Computed values

formula, space group, functional, magnetic moment [μB per atom]
As2 Mn1 O2 Sr2 Zn2, "I4/mmm, no. 139", DFT (r2SCAN), 0.00
Ba2 Mo5 N3 O6, "P-4m2, no. 115", DFT (r2SCAN), 0.00
AgBr, P63/mmc, DFT (r2SCAN), 0.00
PbMnTeO6, P312, r2SCAN+U, 0.00
Ir2ZnB2, I4/mmm, DFT (r2SCAN), 0.00
As4 Br1 Na1 O6, "C2/m, no. 12", r2SCAN+rVV10, 0.00
NaGeAsO5, C2/c, DFT (PBEsol), 0.00
As6 Sn2 Sr5, "Pbam, no. 55", DFT (r2SCAN), 0.00
Ag1 F2 K1, "I41/amd, no. 141", r2SCAN+rVV10, 0.00
Cu1 F12 Sr5, "Cmm2, no. 35", DFT (r2SCAN), 0.00
Ce1 Rh1 Si2, "Cmcm, no. 63", DFT (r2SCAN), 0.00
TlAg3O3, Pbcm, DFT (r2SCAN), 0.00